DFT results

1. ordered MgGa0.5Al0.5AsTe (Pm, #6): r2SCAN+rVV10 mass per unit volume 4.19 g/cm^3, decomposition energy (negative if stable) 107 meV/atom, E_coh 3.36 eV/atom